Calculated properties

Crystal; Case; Functional; Remark; Vertical ionization potential [eV]; Adiabatic IE [eV]; VEA [eV]; Adiabatic EA [eV]; Vertical photodetachment energy of the anion [eV]
gaseous MoBr2(CO)4; name: dibromotetracarbonylmolybdenum; PBE0-D3(BJ)//ωB97X-D3(BJ); not checked against measurements; 8.16; 8.05; 2.48; 3.26; 3.87